First-principles data

At the r²SCAN on r²SCAN+rVV10 geometries level, a surface Hf atom (bonded to 6 O, and to Cl of the adsorbate; 1.4 Å below the adsorbate-free surface's top heavy atom; Hf-O 2.10 to 2.19 Å, Hf-adsorbate Cl 2.67 Å) beside the adsorbed product of the step SiCl3* → SiCl2* + Cl* (earlier: Si2Cl6 dissociates at its bond to SiCl3; SiCl3 = trichlorosilyl) on HfO₂(-111) (monoclinic, clean surface) (areal coverage of 0.76 per square nanometer) (remark: the product may have lower forms) shows a ground-state Bader charge of Hf of 2.63 e and a Bader charge on Hf in the core-hole state, including the charge of the hole of 2.74 e.